Computed values

According to DFT (r2SCAN), the neutral point defect Ta_Mo (next to 8 Al, 3 Cu and 1 Mo) in Al6Cu2Mo2Ta [Cm] (supercell size: 33 atoms, reference: pure elements) (remark: doubtful: it includes the strain energy of another functional's geometry) has an energy of formation of 0.0 eV.

At the DFT (PBEsol) level, iridium dioxide [P4_2/mnm] shows an electronic DOS in a window of about ±0.2 eV centered on the Fermi energy of 0.468 states/eV per atom.